First-principles data

Crystal; Case; Theory; Remark; Highest occupied level relative to that of the polar Pca2_1 film, aligned at the anions [eV]; ΔE_CBM vs polar Pca21 film (anion alignment) [eV]
monoclinic (P21/c) HfO2; clamped to the polar phase's (111) plane at +2% biaxial strain, in its own lowest orientation; HSE06 on r²SCAN+rVV10 geometries; not checked against measurements; -0.16; -0.33